DFT results

* aqueous cleavage of the Si-O bond of Si(OH)3-OPO(OH)2 (a cluster model of phosphosilicate glass) by HO2⁻ (keeping its O-O bond), explicit solvation by 3 further H2O, 1 mol dm⁻³ etchant, by an associative mechanism: ωB97M-V/C-PCM//B3LYP-D4 (remark: this method missed its lab check; the change with temperature is unreliable) decadic logarithm of the Eyring–Polanyi rate per bond in s⁻¹ at 80 °C with etchant at 1 mol dm⁻³ 2.3